Simulation summary

At the HSE06 + transition-state theory with r2SCAN prefactors level, H interstitial in amorphous In-Sn-Zn-O (In:Sn:Zn = 3:1:2) (model 6 (145 atoms/cell)) (remark: a learned potential made the glass; the activation energy is too high, to judge by measurements on In-Ga-Zn oxides) shows a log D (base 10, D in cm²/s) for the +1 charge state at 100 °C of -16.3, a log D (base 10, D in cm²/s) for the +1 charge state at 200 °C of -13.1, a log D (base 10, D in cm²/s) for the +1 charge state at 300 °C of -11.1 and a log D (base 10, D in cm²/s) for the +1 charge state at 400 °C of -9.6.
According to HISS + transition-state theory with r2SCAN prefactors, hydrogen interstitial in a-Ga2O3 (model 7 (180 atoms/cell)) (remark: a learned potential made the glass; the activation energy is too high, to judge by measurements) has a log D (base 10, D in cm²/s) for the +1 charge state at 100 °C of -19.7 and a log D (base 10, D in cm²/s) for the +1 charge state at 200 °C of -15.8.